First-principles data

Compound & Space group & System & Method & Remark & Weakest principal silicon-29 hyperfine coupling [MHz] & ²⁹Si A-tensor principal component of second-largest magnitude [MHz] & ²⁹Si HF tensor principal value A$_{ii}$ (largest in magnitude) [MHz] \\
\hline
Si & - & substitutional sulfur neighboring substitutional indium, charge 0, spin 1/2, about C3v symmetry, nucleus: Si with 4 Si at 2.35 to 2.36 Å, 3.86 Å from the atom with the most spin, mean of 3 alike & HSE06 & probably depends on the cell's size; the isotropic part lacks core polarization & -12.6 & -12.9 & -14.7 \\
4H-SiC & P63mc & N on C's site next to Si on C's site, 4H polytype, charge 0, spin 1/2, on the hexagonal site of C and the quasi-cubic site of C, about Cs symmetry, nucleus: Si with 3 C at 1.87 to 1.90 Å and 1 N at 1.88 Å, 2.78 Å from the atom with the most spin & HSE06 & this charge is never the stable one; the isotropic part lacks core polarization & -0.01 & -1.62 & -21.6 \\